HSE06 predicts that the (110) MoRu₃Al₂ surface in No. 123 (4.2-Å-thick slab) has a work function Φ of 4.8 eV.
r2SCAN predicts that MgZn₂S₂Te in No. 44 has a cell volume per atom of 24 A^3/atom.
r²SCAN+rVV10 predicts that FeTa₂S₆ in No. 12 has a net spin moment of 0.3 μ_B/atom.
LDA predicts that a substitutional manganese impurity at the germanium site in α-GeSe in No. 62 (1 out of 16) (remark: doubtful: it includes the strain energy of another functional's geometry) has a substitution energy E_sub of 0.9 eV.
SevenNet-l3i5 (machine-learned potential) predicts that NbCrGaC in No. 186 has an elastic constant C44 of 64.71 GPa, a Poisson's ratio (Voigt–Reuss–Hill average) of 0.343, a longitudinal sound speed in the polycrystalline material of 5.885 km/s, a shear sound speed (polycrystalline) of 2.880 km/s and a ΘD (elastic) of 407.6 K.
PBEsol predicts that Ta₂VFe₃ in No. 194 has an elastic constant C13 of 171.7 GPa, an elastic constant C33 of 265.6 GPa, an elastic constant C44 of 73.35 GPa, a largest single-site spin moment (m_max) of 0.836 Bohr magnetons, a Poisson's ratio (Voigt–Reuss–Hill average) of 0.336 and a longitudinal sound speed in the polycrystalline material of 5.249 km/s.
r²SCAN+rVV10 predicts that the (112̄0) BaMnP₂S₈ surface in No. 147 (8.7-Å-thick slab) (remark: doubtful: the cell isn't fully relaxed) has a specific surface energy of 0.6 J/m2.
r²SCAN+SOC gives MgCu₂SnSe₄ in No. 31 a computed widest gap in the density of states around EF of 0.771 eV and a computed ε(lowest unoccupied) − ε(highest occupied) of 0.271 eV.
rev-vdW-DF2 gives Sb₂ScBiSe₃Te₃ in No. 6 (remark: doubtful) a mh* (harmonic average over directions) of 0.505 m0.
PBEsol gives Rh2CoSe6 in C2/m a density of states within about 0.2 eV of the Fermi energy of 0.292 states/eV per atom.
r²SCAN+rVV10 predicts that a neutral missing zirconium atom (next to 2 Ge and 2 P) in Zr₄GeP₂ in No. 11 (28-atom simulation cell, with respect to the elemental phases) has a defect formation enthalpy ΔHf of 3.4 eV.
PBEsol+DMFT gives the (110) MoMnFeGa surface in No. 216 (6.1-Å-thick slab) a computed E_gap of 0.0 eV.